First-principles data

DFT (PBE) predicts that titanium cobalt palladium germanide (Ti3CoPd2Ge3) in Amm2, orthorhombic (remark: without LO-TO splitting) has a highest zone-center phonon frequency of 275 cm-1. PBE+D3(BJ) predicts that the I(Se) defect in HfTiSe2Te2 in P2/m, monoclinic (1 in every 8 substituted) has a substitution energy of 0.18 eV. DFT (PBEsol) predicts that the (100) facet of platinum iridium silicide (PtIrSi2) in Pmn21, orthorhombic (5.3 Å slab) has a surface energy of 2.14 J/m2. r2SCAN+D3(BJ) gives an isolated sheet of tin platinum sulfide (SnPt2S6) in C2/m, monoclinic (2-layer stack) a cleavage energy of 0.33 J/m2.